Simulation summary

Q: What does PBEsol give for rhombohedral MoCu5 (R-3c) (+3% biaxial strain in the (0001) plane)?
A: The DOS near EF (about ±0.4 eV) is 0.802 states/eV per atom, the strain energy per atom is 22.38 meV per atom and the mean in-plane stress σ∥ (positive = tensile) is 8.840 GPa.

Task: estimate the optB88-vdW result for monoclinic NbMo3Se8 (Pm).
Answer: DOS near EF (about ±0.4 eV) 0.353 states/eV per atom

Q: What does PBEsol give for hexagonal Sn3As4 (P6_3/m)?
A: The DOS near EF (about ±0.4 eV) is 0.299 states/eV per atom, the single-crystal elastic constant C11 is 41.81 GPa, the single-crystal elastic constant C12 is 24.02 GPa, the single-crystal elastic constant C13 is 19.95 GPa, the single-crystal elastic constant C33 is 60.24 GPa and the single-crystal elastic constant C44 is -6.71 GPa.

Q: What does PBE give for CoAu6Si (P4/mmm)?
A: The DOS near EF (about ±0.4 eV) is 0.739 states/eV per atom and the maximum site-projected spin moment is 1.744 Bohr magnetons.

Q: What does r2SCAN give for TiMo2ReS8 (P3m1) (+3% biaxial strain in the (0001) plane) (remark: doubtful)?
A: The DOS near EF (about ±0.4 eV) is 0.232 states/eV per atom and the electron spin polarization in an energy window around EF is 31.17 %.

Task: estimate the WC result for rhombohedral Rb4Au7Sn2 (R-3m) (+2.25% biaxial strain in the (11-20) plane, other dimensions held).
Answer: DOS near EF (about ±0.4 eV) 0.237 states/eV per atom, strain energy per atom 8.507 meV per atom and mean in-plane stress σ∥ (positive = tensile) 1.865 GPa

Task: estimate the r2SCAN result for K4Pd3AuPb4 (C222).
Answer: DOS near EF (about ±0.4 eV) 0.351 states/eV per atom

Task: estimate the rev-vdW-DF2 result for Mo3ReS8 (Imm2) (+2% biaxial strain in the (010) plane).
Answer: DOS near EF (about ±0.4 eV) 0.332 states/eV per atom, strain energy per atom 8.632 meV per atom and mean in-plane stress σ∥ (positive = tensile) 3.886 GPa

Task: estimate the PBEsol result for orthorhombic TiNbC2 (Imma).
Answer: DOS near EF (about ±0.4 eV) 0.316 states/eV per atom and energy relative to the ordered R-3m structure 1.260 meV per atom

Task: estimate the r2SCAN result for trigonal HfTaV4N6 (P3m1) (-2.4% biaxial strain in the (10-10) plane, other dimensions held).
Answer: DOS near EF (about ±0.4 eV) 0.653 states/eV per atom and mean in-plane stress σ∥ (positive = tensile) -19.83 GPa

Q: What does PBEsol give for monoclinic Al5In3P2N2Sb4 (Cm)?
A: The DOS near EF (about ±0.4 eV) is 0.260 states/eV per atom.

Task: estimate the MS2 result for monoclinic ZrTi2NbSi8 (Pm) (+2% uniaxial strain along [100]).
Answer: DOS near EF (about ±0.4 eV) 0.347 states/eV per atom